Simulation summary

formula; symmetry; system; theory; remark; result
CaPt6Ga4; P-6m2, no. 187; -; r²SCAN; -; mean atomic volume 16 Å^3/atom
HfCu2; P6/mmm, no. 191; (10-12) face; r²SCAN; -; surface energy per unit area 1.9 J m⁻²
MgRu2Si; Fm-3m, no. 225; -; r²SCAN; -; "density 8.03 g/cc; energy above the convex hull of competing phases 70 meV per atom; cohesive energy of the solid 5.10 eV per atom; density of states at the Fermi level 0.80 per eV per atom"
TaPd5Au2; I4/mmm, no. 139; -; the RPA on formation and cohesion (on r2SCAN's orbitals); -; "formation energy in the random phase approximation -0.34 eV per atom; cohesive energy in the random-phase approximation 4.40 eV per atom"
Ba3Nb2O7; I4/mmm, no. 139; -; r²SCAN; -; "elongation of the Wulff shape 1; particle flatness (Wulff model) 2.037; percentage of total facet area from the dominant form in the equilibrium morphology 50 %; average surface energy of the equilibrium crystal shape 0.84 J m⁻²; formation energy of a 5-nanometer particle -2.953 eV per atom; sphericity of the Wulff shape 0.83"
La2Pt3Si; Pmm2; -; r2SCAN+rVV10; -; "modulus of elasticity in shear 27 GPa; elastic modulus (E) 75 GPa"
V5Ge3; I4/mcm; -; r²SCAN; -; "maximum local magnetic moment 1.05 Bohr magnetons; magnetization 0.00 T; magnitude of the spin polarization at the Fermi level 0.00 %; energy of the lowest non-ferromagnetic order relative to the ferromagnetic state -20 meV per magnetic atom"
LaGe2; Cmmm; (111) surface; r²SCAN; -; r²SCAN adsorption energy E_ads of molecularly adsorbed H2O -0.93 eV
BiSb7Te12; C2/m, no. 12; -; r2SCAN+rVV10; -; "modulus of elasticity in shear 20 GPa; elastic modulus (E) 49 GPa"
CaAs2O6; P-31m, no. 162; -; r2SCAN+rVV10; -; "density 4.64 g/cc; energy above the convex hull of competing phases -84 meV per atom; cohesive energy of the solid 4.83 eV per atom"
Sm3GaC; Pnma; -; r²SCAN; -; "density 7.24 g/cc; energy above the convex hull of competing phases -20 meV per atom; density of states at the Fermi level 0.09 per eV per atom"
Ca4Bi2O; I4/mmm; -; DD-r2SCANH with spin-orbit coupling; -; computed energy gap 1.1 eV
V5Al2; C2/m; -; r²SCAN; -; "density 5.18 g/cc; energy above the convex hull of competing phases 88 meV per atom; cohesive energy of the solid 4.56 eV per atom; density of states at the Fermi level 0.58 per eV per atom"
ordered CdTe0.75Se0.25; I-42m, no. 121; -; HSE; -; "computed Eg^dir 1.48 eV; computed E_gap with SO coupling 1.22 eV"
SrPdSi; P2_13, no. 198; -; r²SCAN; -; "modulus of elasticity in shear 25 GPa; elastic modulus (E) 68 GPa"
AgIn2AsSe2; I-4m2, no. 119; neutral vacant Ag site (VAg); r2SCAN+rVV10; -; total magnetic moment change ΔM upon vacancy formation 0.00 Bohr magnetons
Ga5P3Te3; Cc; -; a search for surface states (r2SCAN); a narrow gap among heavy atoms, without spin-orbit coupling; computed band gap of the surface at the semilocal level 0.52 eV
MgZn4Te5; I-4m2; -; r2SCAN+rVV10; -; "modulus of elasticity in shear 22 GPa; elastic modulus (E) 56 GPa"
CuAlTeS; I2_12_12_1, no. 24; (101) face; r²SCAN; -; surface energy per unit area 0.3 J m⁻²
Sc2MnFe3; R-3m, no. 166; (11-23) face; r²SCAN; -; surface energy per unit area 1.9 J m⁻²
K2Sn2S3; P2_1/c, no. 14; -; r2SCAN+rVV10; -; magnetic moment per atom 0.0 Bohr magnetons per atom
Ba3Te4O11; P-1, no. 2; (11-1) face; r²SCAN; -; surface energy per unit area 0.3 J m⁻²
TlPdF6; P-1; -; HSE; -; computed Eg^dir 2.36 eV
Ag2ZnIn2S5; C222_1, no. 20; -; r2SCAN+rVV10; -; mean atomic volume 23 Å^3/atom